Calculated properties

formula; symmetry; system; method; magnetic moment of Mn [μB]; magnetic moment of N [μB]
cubic Cu; #225; pair of substitutional manganese (replacing copper) and interstitial nitrogen atoms, 108-site supercell, 4.05 Å apart, sharing 1 host neighbour, N beside 6 Cu; r2SCAN; 3.92; 0.00